Computed values

We ran GGA-PBEsol on a neutral Ti vacancy in BaAl2Ti2O8 (space group P-3) (26-atom cell) and found that its net spin magnetization integrated over the cell is 4 μ_B and its largest single-site spin moment (m_max) is 0.856 μ_B.
When As substituting for S (site 4 of 5) in Zr2Sn2S5Se3 (space group P3m1) (1 in 20) is calculated with rSCAN, the net spin magnetization integrated over the cell is 1 μ_B and the largest single-site spin moment (m_max) is 0.272 μ_B.